Computed values

monoclinic HfO2(001) between Ti3AlC(001) electrodes, interstitial F (4.1 Å into the electrode from the electrode's outer plane; nearest its centre are F at 0.0 Å, Al at 1.9 Å and Ti at 2.1 Å) in a stack / PBEsol on r2SCAN geometries (remark: atoms' shifts narrowly missed their lab check; one small model of the interface; the stack's own moments are left out) / average initial-state Ti 2p BE shift due to the defect for 4 atoms 3.5 Å from its center: -0.01 eV / average initial-state Ti 2p BE shift due to the defect for 2 atoms 3.7 Å from its center: 0.04 eV